Computed values

HSE06 on r2SCAN geometries run on amorphous InZnO_x (In/Zn = 1/5), Zn atom (bonded to 4 O; 3.45 Å from the defect) at an O vacancy holding one H (charge +1; as H on metal; the missing O was bonded to 1 In and 3 Zn; nearest metals Zn at 2.0 Å, Zn at 2.2 Å, In at 2.6 Å, Zn at 2.7 Å and Zn at 3.2 Å) (remark: such values missed their lab check; a learned potential made the glass) finished: ⁶⁷Zn quadrupole coupling constant (C_Q) = 11.3 MHz
r2SCAN meta-GGA run on amorphous In-Ga-Zn oxide (In:Ga:Zn = 2:3:1), Zn atom (bonded to 5 O at 1.93 to 2.20 Å), defect-free, quenched sample 5 (remark: such values missed their lab check; a learned potential made the glass) finished: ⁶⁷Zn quadrupole coupling constant (C_Q) = -21.5 MHz, EFG asymmetry parameter η = 0.51